Sr4Pt2Cd6Al7Ga in I-42m, No. 121 by r2SCAN+SOC (remark: doubtful: it includes the strain energy of another functional's geometry) → formation energy referenced to the P-4m2 phases of Sr2PtCd3Ga4 and Sr2PtCd3Al4 -0.806 meV atom⁻¹